Computed values

compound, case, theory, remark, result
N on O's site near the interface of amorphous Al2O3 on amorphous InGaZnO4, 6.5 Å into the amorphous InGaZnO4 from interface 1, HSE06, one site in one model; includes a wider rearrangement of the stack; a lower state of another sort isn't counted; an unsure charge correction; its depth differs with its charge; this method missed its lab check, +7/+5 trap level above the valence band edge of amorphous InGaZnO₄ 1.35 eV
"vacant O site with NH introduced, near the interface of amorphous SiO₂ on amorphous InGaZnO₄", distance from interface 1 into the amorphous SiO₂: 0.3 Å, TASK, one site in one model; a metastable level in HSE06; the passivant doesn't stay bonded at the defect; the same calculation in HSE06 missed its lab check, +1/0 trap level above the valence band edge of amorphous InGaZnO₄ 0.68 eV
C_O + H near the interface of amorphous HfO₂ on amorphous InGaZnO₄, distance from interface 1 into the amorphous InGaZnO₄: 0.9 Å, HSE06, one site in one model; one charge is only metastable; includes a wider rearrangement of the stack; this method missed its lab check, +1/0 trap level above the valence band edge of amorphous InGaZnO₄ 3.83 eV